{"compound": "Cu(CH3NC(CH3)NCH2)* on Cu(111)", "method": "rev-vdW-DF2", "shortest Cu_ads–Cu_surf distance [Å]": 2.36, "shortest C–Cu bond length between adsorbate and surface [Å]": 2.16, "shortest N–Cu bond length between adsorbate and surface [Å]": 1.94, "max. C-N bond length (adsorbate) [Å]": 1.46, "d_C–C of the adsorbed species [Å]": 1.51, "copper–nitrogen bond length in the adsorbate [Å]": 1.89}
{"compound": "Cu(acac)2 adsorbed on Al-terminated θ-CuAl2(001) precovered with 2.7 CH3CH(CH2)CH3 per nm²", "system": "1.83 nm² cell, acac: acetylacetonate", "method": "rev-vdW-DF2", "remark": "the surface itself rearranges; it may split as it lands; the search may have missed a lower arrangement of the layer", "shortest Cu_ads–Cu_surf distance [Å]": 2.40, "shortest Cu–Al bond length between adsorbate and surface [Å]": 2.45, "shortest C–Al bond length between adsorbate and surface [Å]": 2.11, "shortest O–Al bond length between adsorbate and surface [Å]": 1.79, "largest C-C bond length inside the adsorbate [Å]": 1.54, "max. C-O bond length (adsorbate) [Å]": 1.50}